Computed values

crystal	system	functional	remark	result
[TiO(C2H5NO2)(H2O)4]²⁺ dissolved in water	distorted octahedral, singlet, ligand bound by 1 carboxyl O, protonated at amine N; ligand, in any protonation state: glycinate	ωB97M-V/SMD//B3LYP-D4 with no outer waters	-	intrinsic atomic orbital (IAO) charge of the Ti atom 1.42 e; intrinsic atomic orbital charge on the glycinate ligand 0.38 e; IAO charge on the oxo ligand -0.57 e; average net charge per water ligand from IAO population analysis 0.19 e; IAO charge on the most positive H 0.454 e
Cl on O's site in amorphous In-Ga-Zn oxide (In:Ga:Zn = 1:2:1)	at an O site originally bonded to Zn at 1.99 Å, In at 2.16 Å, Ga at 2.18 Å, In at 2.23 Å, Fermi level at the conduction band minimum, against ½Cl2 and ½O2	HSE06 (relaxed in HSE06)	a learned potential made the glass; not checked against measurements; one site in one model; includes a lasting rearrangement of the glass	charged-state formation energy (q = -1) 2.08 eV
nonpolar o-phase (Pbcn) ZrO2 (010) film with 6 layers of metal ions and vacuum on both sides	indices in the a, b, c = 5.0, 5.6, 5.2 Å setting, adsorbate-free	r2SCAN+rVV10	not checked against measurements; the Pbcn crystal isn't quite a minimum; the film left that phase as it relaxed, and what it became depends on the search	slab energy in excess of the bulk crystal divided by the total area of both surfaces 1.402 J/m2; E − E(bulk monoclinic P21/c) 522.5 meV per cation; absolute difference in E_vac between the top and bottom surfaces 0.00 eV
bare NiAl(110)	O atom (bonded to C, and to Al of the surface; accepting an H bond from O) of intact adsorbed hexafluoroacetylacetone (enol), coverage 1.08 per nm²	r2SCAN+rVV10	-	length of the O–C bond 1.38 angstrom; interatomic distance of the O-Al bond (adsorbate to substrate) 1.85 angstrom; acceptor···H separation in the H bond accepted from O–H 1.71 angstrom; height relative to the topmost heavy atom of the surface before adsorption 1.9 angstrom
CH2CCHCH* dissociation to CH2CCHC* + H* at the (111) surface of iridium	-	rev-vdW-DF2	this method missed its lab check	activation energy (Ea) relative to the adsorbed reactant state 0.48 eV
InGaZnO4 (amorphous, low density, 5.53 g/cm³)	O atom (bonded to 1 Ga and 2 Zn at 1.84 to 1.97 Å), sample 5, generated by quenching, no defect introduced	r2SCAN meta-GGA	such values missed their lab check; a learned potential made the glass	oxygen-17 quadrupolar coupling C_Q 4.47 MHz; electric-field-gradient (EFG) asymmetry η 0.46
amorphous SiO2 film surface with an areal OH density of 4.1/nm²	reaction BuCCH → C6H9* + H* (by C-H scission, opening one of the surface's Si-O bonds; BuCCH = 1-hexyne), 1.45 nm² surface unit cell, gas-phase pressure of 10 Pa	transition-state theory on ωB97M-V//r2SCAN+rVV10	r2SCAN+rVV10 missed its lab check on sticking probabilities; a higher saddle may lie on the way; one patch of a glass that a learned potential made; the product can fall back, so it assumes a further step that takes 1 s; the slab has a lower form; with estimated vibrations	base-10 logarithm of the per-site net rate in s⁻¹ at 150 °C, assuming no competing reactions -17.9; base-10 logarithm of the per-site net rate in s⁻¹ at 250 °C, assuming no competing reactions -14.8; base-10 logarithm of the per-site net rate in s⁻¹ at 350 °C, assuming no competing reactions -12.9; base-10 logarithm of the per-site net rate in s⁻¹ at 450 °C, assuming no competing reactions -12.8
m-hafnium dioxide	C_{i}, net spin moment: 0 μB for charge +4, 1 μB for charge +3, metastable defect configuration for charge +3	DD-r2SCAN + one-dimensional multiphonon theory with HSE06 coupling	one charge is never the lowest (negative U); from an extrapolated curve; near or past the s-wave limit, so it only shows fast capture; such values missed their lab check badly, and real capture can be far faster	electron capture cross section by direct multiphonon emission at 300 K for the defect in charge state +4 1.7e-13 cm²
gaseous tris(acetylacetonato)indium (In(acac)3)	O atom (bonded to C and In; one of 6 alike), in the isolated-molecule limit	r2SCAN ΔSCF on r2SCAN+rVV10 geometries	its lab check passed, but lacked some of these elements	O 1s XPS binding energy on the vacuum scale with single-line experimental calibration 536.78 eV; O 1s binding energy shift relative to O bonded to 2 H in gas-phase H2O -3.12 eV; initial-state component of the O 1s binding energy shift with respect to O coordinated by 2 H atoms in gaseous H2O -0.42 eV; O 1s core-level shift minus its initial-state part, relative to O bonded to 2 H in gas-phase H2O -2.70 eV
a stack of α-In2Se3-type Ga2Se3 (fourfold side up), α-In2Se3-type Ga2Se3 (fourfold side down) and α-In2Se3-type Ga2Se3 (fourfold side down) (bottom to top) in AcBbA BaAcB AbBcA stacking	sites lettered from the bottom, anions in capitals	optB86b-vdW	not checked against measurements; rough, as the gap is nearly or fully closed	distance between neighboring atomic planes at the interface of layers 1 and 2 from the bottom 3.247 angstrom; distance between neighboring atomic planes at the interface of layers 2 and 3 from the bottom 3.163 angstrom
interstitial H near the Si3N4/Si(001) interface	on the a-Si3N4 side, 4.3 Å from interface 2, bonds: 1 N at charge +1, 1 Si at charge -1	HSE06 hybrid DFT	one site in one model; shallow levels aren't counted	thermodynamically stable charge state with the Fermi level at the Si valence band maximum 1 e; q at EF = E_CBM of Si -1 e
P21/c-phase Hf0.5Zr0.5O2 with 6.25% of cation sites Y, 6.25% of cation sites Sc and 3.12% of O sites vacant to compensate charge	cell and ions relaxed to zero stress, single Hf14Zr14Y2Sc2O62 SQS cell	HSE06 hybrid DFT	not checked against measurements	one third of the trace of the optical dielectric tensor 4.26